Computed values

| compound | space group | case | method | remark | result |
|---|---|---|---|---|---|
| a-InGaZnO$_{4}$ | - | Zn atom (bonded to 4 O; 3.94 Å from the defect) at interstitial H (charge +1; as a hydroxyl; nearest metals Zn at 2.2 Å, Ga at 2.4 Å, In at 2.7 Å, Ga at 2.8 Å and In at 2.9 Å) | DFT-r2SCAN | not checked against measurements; a learned potential made the glass; without the cell's charged background, about 0.2 eV higher per unit of positive charge; with the core hole its sign may differ | Zn 1s binding energy shift in the initial-state approximation, relative to the Zn mean in the pristine film 0.31 eV; initial-state Zn 1s core-level binding energy shift relative to the same atom in the defect-free structure 0.12 eV |
| an O vacancy near the interface of amorphous SiO2 on amorphous InGaZnO4 (model 2) | - | 4.4 Å into the amorphous SiO2 from interface 2, at a site bonded to 2 Si | TASK | one site in one model; one charge is only metastable; the same calculation in HSE06 missed its lab check | trap energy E$_{T}$ − E$_{V}$ for the +1/0 transition, with respect to the a-InGaZnO$_{4}$ valence band -0.20 eV |
| bare Ru(0001) versus methylated amorphous SiO$_{2}$ (SiOCH model) with 2.8 Si-CH$_{3}$ per nm² and 1.4 OH per nm² | - | initial uptake of tricarbonyl(trimethylenemethane)ruthenium after the inhibitor acetic acid (100 Pa; a full layer wherever it stays), precursor partial pressure 10 Pa | transition-state theory on rev-vdW-DF2//r2SCAN+rVV10 (no better than guessing on published processes) | this method missed its lab check on sticking probabilities; first steps on ideal surfaces, not a film's selectivity; one patch of a glass that a learned potential made; the slab may have a lower form; this approach missed its lab check on selectivity; uptake on Ru(0001) is rough; uptake on SiOCH may be too high | log10 of the uptake rate ratio of Ru(0001) to SiOCH at 150 °C -8.9; log10 of the uptake rate ratio of Ru(0001) to SiOCH at 250 °C -7.3; log10 of the uptake rate ratio of Ru(0001) to SiOCH at 350 °C -6.2 |
| amorphous HfO$_{2}$ surface with an OH density of 6.7 nm⁻² | - | reaction O-[C4H12NSi]* + HfI4 → O-HfI3* + [C4H12NSi]I at a full inhibitor layer of bis(dimethylamino)dimethylsilane (bound by SiMe2(NMe2)2 + H* → SiC4H12N* + C2H7N; 1.7 per nm²), cell footprint 1.19 nm² | ωB97M-V//r2SCAN+rVV10 | not checked against measurements; an unconfirmed saddle; one patch of a glass that a learned potential made | transition-state energy relative to the separated reactants 0.97 eV; transition-state energy relative to the adsorbed state 1.71 eV |
| dissociative electron capture by gaseous RuOCl3 to give RuCl3⁻ and atomic oxygen | - | - | B2GP-PLYP-D3(BJ)//ωB97X-D3(BJ) | not checked against measurements | reaction threshold energy from thermochemistry at 0 K 0.92 eV |
| YNiGa4 | Cmcm | r2SCAN structure, axes a < c < b | HSE06 + Boltzmann transport with a constant relaxation time | the same calculation in r2SCAN missed its lab check on Hall coefficients for a constant mean free path | ordinary low-field Hall coefficient R$_{H}$ for B ∥ a at 295 K (negative for electrons) 1.97 ×10⁻¹⁰ m³/C; ordinary R$_{H}$ at 295 K (H ∥ b, low-field limit, negative if electron-like) 1.95 ×10⁻¹⁰ m³/C; normal Hall coefficient at 295 K in a weak magnetic field parallel to c (negative for n-type conduction) 2.13 ×10⁻¹⁰ m³/C; low-field ordinary Hall constant at 295 K, averaged over field directions (positive if hole-like) 2.02 ×10⁻¹⁰ m³/C |
| dissociative electron capture by Mo(CO)5(PF3) in the gas phase giving Mo(CO)5 + PF3⁻ | - | - | PBE0-D3(BJ)//ωB97X-D3(BJ) | not checked against measurements | reaction threshold energy from thermochemistry at 0 K 1.86 eV |
| aqueous Si-O scission with the HF/H$_{3}$O⁺ pair as the etchant (Si(OSiH$_{3}$)(OH)F-OSiH$_{3}$ cluster for SiO$_{2}$) | - | 3 extra explicit H2O, [preassociated etchant] = 1 M, associative mechanism | ωB97M-V/SMD//B3LYP-D4 | this method missed its lab check | free energy of the pre-reaction complex with respect to the isolated reactants at 25 °C 29.3 kJ/mol; Gibbs free energy difference ΔG at 25 °C of transition state 1 (Si-F formation accompanied by H transfer) with respect to the sum of the isolated reactants 52.8 kJ/mol; relative free energy ΔG of the adduct IM1 at 25 °C (separated reactants taken as zero) 37.9 kJ/mol; ΔG(separated reactants → TS2) at 25 °C (H transfer) 41.8 kJ/mol; G(INT2, adduct) − G(separated reactants) at 25 °C 30.1 kJ/mol; Gibbs free energy of TS3 (Si-O bond cleavage) relative to the separated reactants at 25 °C 38.1 kJ/mol |
| Si(100)-(2×1), with one Cl on each dimer atom | - | C atom (in CH3AlCl; bonded to 3 H and Al) of reacted AlMe2Cl (split into CH3AlCl2 (with Cl from the slab, with no bond to the surface) and CH3 (on Si)), coverage 0.85 per nm² | r2SCAN on r2SCAN+rVV10 geometries | other products may be lower | Bader effective charge of carbon in the ground state -0.74 e; Bader charge on core-ionised C, counting the hole's positive charge -1.40 e; screening electrons gained by the adsorbate with the core hole (Bader count, which overstates charge transfer) 0.15 |
| polar orthorhombic Hf$_{0.5}$Zr$_{0.5}$O$_{2}$ with Sn substituting for 6.25% of the cations | - | (001) layer strained biaxially by 0%, random alloy modelled by a single Hf$_{15}$Zr$_{15}$Sn$_{2}$O$_{64}$ SQS, no domain walls, long axis as 1 and polarization direction as 3, fluorite taken as the nonpolar reference | DFT (LDA) | not checked against measurements | elastic stiffness coefficient c11 (Voigt notation) 395 GPa; elastic stiffness coefficient c22 (Voigt notation) 401 GPa; elastic stiffness coefficient c33 (Voigt notation) 383 GPa; elastic stiffness coefficient c23 (Voigt notation) 133 GPa; elastic stiffness coefficient c13 (Voigt notation) 120 GPa; elastic stiffness coefficient c12 (Voigt notation) 161 GPa |
| monoclinic (P21/c) HfO2 with Sr on 6.25% of the cation sites and compensating vacancies on 3.12% of the O sites | - | stress-free, one quasi-random Hf30Sr2O62 cell | DFT (LDA) | not checked against measurements | relative energy with respect to the ferroelectric Pca2_1 phase -8.9 meV per formula unit |
| cubic SiC (3C, F-43m) with 6.25% of the carbon atoms replaced by bismuth (3.0×10²¹ cm⁻³) | - | periodically repeated neutral dopants, lattice constants fixed at the undoped r2SCAN values, no SOC | LAK on r2SCAN geometries | the same calculation in HSE06 missed its lab check; the mass is rough, as the band is strongly mixed | optical effective mass of electrons m*$_{opt}$ 0.386 mₑ; bare plasma energy 3.29 eV |